PET-MAD-S 1.6 (machine-learned potential) run on Pb₆S₅ in #12, (110) facet, t_film = 11.8 Å finished: γ_surf = 0.19 J m-2
r²SCAN run on Ca₂CuF₈ in #12 finished: maximum local spin moment = 0.587 μB
GGA-PBEsol run on LuBiO₄ in #88 finished: heat of formation = -2.05 eV/atom
r2SCAN+rVV10 run on WAlO₄ in #12, Zr dopant on an Al site (Zr_{Al}), site fraction 1/6 (remark: doubtful: the cell's symmetry or starting geometry may have kept it from a lower structure) finished: total spin magnetic moment of the cell = 1 μB, maximum local spin moment = 0.518 μB